crystal & space group & system & functional & remark & result \\
\hline
dissociative attachment process e + AlCl(PH3) → Cl⁻ + Al(PH3) in the gas phase & - & - & ωB97M-V//ωB97X-D3(BJ) & not checked against measurements & thermochemical threshold energy at 0 K 1.57 eV \\
gaseous BF3 & - & name: boron trifluoride & CCSD(T)//ωB97X-D3(BJ) & - & vertical ionization energy 16.08 eV; adiabatic ionization energy 15.62 eV \\
InGaZnO$_{4}$ quenched into the amorphous state at 270 K ps⁻¹ & - & Zn atom (bonded to 4 O at 1.92 to 2.17 Å), quenched sample no. 1, free of defects & r2SCAN with semicore states & such values missed their lab check; a learned potential made the glass & quadrupole coupling C_Q of ⁶⁷Zn 28.8 MHz \\
Li + Al system (two neutral atoms in free space) & - & lowest state identified, spin-unrestricted SCF & scalar-relativistic r2SCAN & - & net number of unpaired spins (0.05 Å apart) 2; net number of unpaired spins (0.07 Å apart) 2; net number of unpaired spins (0.1 Å apart) 2; net number of unpaired spins (0.125 Å apart) 2; net number of unpaired spins (0.15 Å apart) 2; net number of unpaired spins (0.2 Å apart) 2 \\
aqueous [FeF$_{3}$(OH)(H$_{2}$O)$_{2}$]⁻ ion & - & high-spin octahedral, S = 5/2 & B3LYP-D4/C-PCM with 12 explicit outer waters & - & mean bond length from Fe to F 1.956 Å; mean bond length from Fe to hydroxide 1.940 Å; mean bond length from Fe to water 2.141 Å; number of hydrogen bonds donated to the outer waters 5; number of hydrogen bonds accepted from the outer waters 7 \\
gaseous SiEtCl2 & - & name: dichloro(ethyl)silicon & binary-encounter-Bethe (BEB) theory on Hartree-Fock orbitals with an ωB97M-V threshold & not checked against measurements & peak total electron-impact ionization cross section 14.4 Å²; electron energy at the peak of the ionization cross section 70 eV \\
an adlayer of CH3O on Rh(111) & - & 1.01 nm² cell & rev-vdW-DF2 & at best metastable in rev-vdW-DF2 & work function (11.9 per nm²) 3.92 eV; mean Bader charge per adsorbate (11.9 per nm²) -0.42 e \\
cyclo[C(CHCH$_{2}$)CHCHCHCH]* + O* → cyclo[C(CHCH)CHCHCHCH]* + OH* on Ru(0001) & - & - & harmonic transition-state theory on r2SCAN+rVV10//rev-vdW-DF2 & the same calculation in rev-vdW-DF2 missed its lab check on barriers & log10 of the forward rate constant in s⁻¹ (200 °C, per site at unit coverages) -4.2; log10 of the forward rate constant in s⁻¹ (300 °C, per site at unit coverages) -1.1; log10 of the forward rate constant in s⁻¹ (400 °C, per site at unit coverages) 1.0; log10 of the backward rate constant in s⁻¹ (300 °C, per site at unit coverages) 3.3 \\
silicon (100)-(2×1) with a single hydrogen on each dimer atom & - & etch step (*Si)Si(OH)3 + HF(g) → *SiH + SiF(OH)3(g) (HF breaking the last Si-Si back bond; once the site has reacted with 2 H2O), surface area of 1.18 nm² per cell & r2SCAN+rVV10 & - & length of the new Si-H bond in the product 1.48 Å \\
gaseous FeCl(CO)2 & - & name: dicarbonylchloroiron & ωB97M-V//ωB97X-D3(BJ) & a ground state's spin is unsure & ground-state spin multiplicity 4 \\
dipolar dissociation (DD) channel e⁻ + C$_{2}$HF$_{5}$ → F⁻ + [CF$_{3}$CHF]⁺ + e⁻ (gas phase) & - & parent molecule: pentafluoroethane & ωB97M-V//ωB97X-D3(BJ) & not checked against measurements & thermochemical threshold energy at 0 K 11.25 eV \\
Ruddlesden-Popper-type Sr$_{3}$Ti$_{2}$O$_{7}$ with barium substituting for 2 of the strontium atoms in 2 formula units & - & lowest arrangement found, stress-free, space group I4/mmm, the ideal Ruddlesden-Popper cell's axes a ≤ b, single domain at 0 K and fixed strain & r2SCAN+rVV10 with PBEsol's Born charges and ε∞ & this method missed its lab check; functionals disagree over twofold along one direction & mean static permittivity 221; static permittivity along a 316; static permittivity along b 316; static permittivity along c 31.2 \\
gas-phase ligand-exchange reaction GaF$_{3}$ + Zn(C$_{2}$H$_{5}$)$_{2}$ → Ga(C$_{2}$H$_{5}$)F$_{2}$ + Zn(C$_{2}$H$_{5}$)F & - & - & ωB97X-D3(BJ) & - & Ga-F distance (reacting bond in the first reactant) 1.73 Å; Ga-F Mayer bond order (reacting bond in the first reactant) 1.06; Hirshfeld charge on the Ga in the first reactant 0.83 e; Zn-C distance (reacting bond in the second reactant) 1.96 Å; Zn-C Mayer bond order (reacting bond in the second reactant) 0.97; Hirshfeld charge on the Zn in the second reactant 0.48 e \\
zinc-blende SiGe & F-43m & C on Si's site next to a vacancy of Si, an ordered alloy, net spin 0 μB at charge 0 and 1 μB at charge -1 & DFT (r2SCAN) & the same atoms are lower as another defect; the spin is unsure & mass-weighted displacement ΔQ between the charge states (0/-1) 3.76 amu^½ Å; largest displacement of an atom between the charge states (0/-1) 0.17 Å \\
Σ17 symmetric tilt CSL boundary with GB plane (334) and rotation axis [1$\bar{1}$0] in fcc Al & - & - & DFT (r2SCAN) & - & shortest Al-Al distance 2.68 Å \\
a-Al$_{2}$O$_{3}$ with an OH site density of 7.2 sites/nm² & - & reaction O-H* + MoCl5 → O-MoCl4* + HCl at a full inhibitor layer of butylsilane (bound by SiH3(nBu) + H* → SiC4H11* + H2; 2.7 per nm²), less one molecule per cell,, A = 1.11 nm² per cell & r2SCAN+rVV10 & one patch of a glass that a learned potential made; the slab has a lower form & Bader charge of the reacting O atom at the transition state -1.26 e; Bader charge of the reacting H atom at the transition state 0.51 e; Bader charge of the reacting Mo atom at the transition state 2.21 e; Bader charge of the reacting Cl atom at the transition state -0.50 e \\
the gas-phase ligand exchange NbBr5 + AlH(CH3)2 → NbHBr4 + Al(CH3)2Br & - & - & collision theory for hard spheres 5 Å across & not checked against measurements; no saddle was found, and the real rate may be far lower & log10 of an upper bound on the rate constant in cm³ molecule⁻¹ s⁻¹ (100 °C, high-pressure limit) -9.5; log10 of an upper bound on the rate constant in cm³ molecule⁻¹ s⁻¹ (200 °C, high-pressure limit) -9.5; log10 of an upper bound on the rate constant in cm³ molecule⁻¹ s⁻¹ (300 °C, high-pressure limit) -9.4; log10 of an upper bound on the rate constant in cm³ molecule⁻¹ s⁻¹ (400 °C, high-pressure limit) -9.4 \\
reaction Pt(cyclo[CH2CH2CHCHCH2CHCHCH])* → Pt* + cyclo[CH2CH2CHCHCH2CHCHCH]* on Si-terminated PtSi(011) (axes b < a < c) & - & - & harmonic transition-state theory on optB88-vdW//rev-vdW-DF2 & the same calculation in rev-vdW-DF2 missed its lab check on barriers; a much lower path may exist; no saddle, and the path may rise further & log10 of the forward rate constant in s⁻¹ (200 °C) 1.4; log10 of the forward rate constant in s⁻¹ (300 °C) 3.6; log10 of the forward rate constant in s⁻¹ (400 °C) 5.1 \\
a-HfO$_{2}$ with an OH site density of 6.7 sites/nm² & - & reaction [C4H9S]* + HfI4 → I* + [C4H9S]HfI3 at a full inhibitor layer of butanethiol (bound by BuSH + OH* → C4H9S* + H2O; 3.3 per nm²), at a gas pressure of 10 Pa, in a 1.19 nm² simulation cell & transition-state theory on r2SCAN+rVV10 & not checked against measurements; in the adsorbed product the ligand only bridges to the surface; one patch of a glass that a learned potential made; with estimated vibrations & Arrhenius activation energy of desorption of the gaseous product (250 °C) 0.89 eV; log10 of the prefactor of desorption of the gaseous product in s⁻¹ (250 °C) 20.6; log10 of the rate constant of desorption of the gaseous product in s⁻¹ (250 °C) 12.0 \\
gas-phase dissociative ionization e⁻ + SnMeEt → SnEt⁺ + CH3 + 2 e⁻ & - & - & CCSD(T)//ωB97X-D3(BJ) & not checked against measurements & thermochemical threshold energy at 0 K 9.08 eV \\
the gas-phase dissociative electron attachment e⁻ + InMe2Cl → InMeCl⁻ + CH3 & - & - & CCSD(T)//ωB97X-D3(BJ) & not checked against measurements & thermochemical threshold energy at 0 K 0.51 eV \\
gas-phase ion-pair formation e⁻ + SiI(NMe2)3 → Si(NMe2)3⁺ + I⁻ + e⁻ & - & - & B2GP-PLYP-D3(BJ)//ωB97X-D3(BJ) & not checked against measurements & thermochemical threshold energy at 0 K 5.49 eV \\
zinc-blende gallium(III) phosphide & - & vacancy on the phosphorus sublattice (V$_{\mathrm{P}}$), charge 0, spin 1/2, about Cs symmetry, nucleus: Ga with 3 P at 2.38 to 2.48 Å, 3.64 Å from the atom with the most spin & r2SCAN on HSE06 geometries & this charge is never the stable one & net spin on the atom (in its Voronoi cell) 0.130 electrons \\
TiO$_{2}$ in the rutile structure & - & film orientation (111), coherent with IrO$_{2}$ substrate, space group Cm (No. 8), ideal rutile basis with a ≤ b, single domain, temperature 0 K, constant strain & DFT (PBEsol) & the same calculation in r2SCAN+rVV10 missed its lab check; functionals disagree on whether it's polar; the cell is polar, so this may be a frozen ferroelectric's response; its symmetry isn't settled; r2SCAN+rVV10 missed a lab check of how strain shifts anatase's soft mode; undoped rutile TiO2 comes out much too soft & polarization induced by 1 MV/cm (normal to the film, in the softer sense) 23.00 μC/cm²; energy density stored at 1 MV/cm (normal to the film, in the softer sense) 8.75 J/cm³ \\